clean (110)-oriented NiAl surface, As atom (in AsH; bonded to H, and to 2 Ni and 2 Al of the surface) of reacted AsH3 (split into AsH (on Al and Ni) and 2 × H (on Ni)), at a coverage of 1.08/nm² / RPBE ΔSCF on r2SCAN+rVV10 geometries (remark: its lab check passed, but had no case like this; its calibration, in a metal, may not carry over; other products may be lower) / arsenic 3d5/2 electron binding energy below the Fermi level after calibration against a single experimental peak: 41.05 eV
gaseous arsenic trichloride (AsCl3), As atom (bonded to 3 Cl), isolated molecule / HSE06 ΔSCF on r2SCAN+rVV10 geometries (remark: its lab check passed, but lacked some of these elements; its calibration, in a metal, may not carry over) / As 3d5/2 binding energy (referenced to the vacuum level, calibrated to one measured line): 51.60 eV
Mo(110) slab with a p(2×1) array of O adatoms in threefold-coordinated hollows (½ monolayer), As atom (bonded to 3 H, and to Mo of the surface) of intact adsorbed AsH3, at a coverage of 0.89/nm² / RPBE ΔSCF on r2SCAN+rVV10 geometries (remark: its lab check passed, but had no case like this; its calibration, in a metal, may not carry over; at best metastable, as a reacted form is lower) / arsenic 3d5/2 electron binding energy below the Fermi level after calibration against a single experimental peak: 42.61 eV
clean (110)-oriented GaAs surface, surface As atom (bonded to H and 3 Ga; 0.4 Å below the adsorbate-free surface's top heavy atom) beside reacted HCl (split into Cl (on Ga) and H (on As)), at a coverage of 0.74/nm² / r2SCAN ΔSCF on r2SCAN+rVV10 geometries (remark: its lab check passed, but had no case like this; its calibration, in a metal, may not carry over; other products may be lower) / As 3d5/2 XPS binding energy referred to the vacuum level of the surface before adsorption and calibrated to a single measured peak: 46.53 eV
bare Rh(111), As atom (bonded to 3 Rh of the surface) of reacted AsH3 (split into As (on Rh) and 3 × H (on Rh)), coverage 1.01 per nm² / PBEsol ΔSCF on r2SCAN+rVV10 geometries (remark: its lab check passed, but had no case like this; its calibration, in a metal, may not carry over; other products may be lower) / arsenic 3d5/2 electron binding energy below the Fermi level after calibration against a single experimental peak: 40.64 eV
adsorbate-free W(110), As atom (bonded to 4 W of the surface) of reacted AsH3 (split into As (on W) and 3 × H (on W)), at a coverage of 0.88/nm² / PBEsol ΔSCF on r2SCAN+rVV10 geometries (remark: its lab check passed, but had no case like this; its calibration, in a metal, may not carry over; other products may be lower) / arsenic 3d5/2 electron binding energy below the Fermi level after calibration against a single experimental peak: 40.39 eV
bare Ru(0001), As atom (bonded to 3 Ru of the surface) of reacted AsH3 (split into As (on Ru) and 3 × H (on Ru)), coverage 0.99 per nm² / RPBE ΔSCF on r2SCAN+rVV10 geometries (remark: its lab check passed, but had no case like this; its calibration, in a metal, may not carry over; other products may be lower) / arsenic 3d5/2 electron binding energy below the Fermi level after calibration against a single experimental peak: 40.32 eV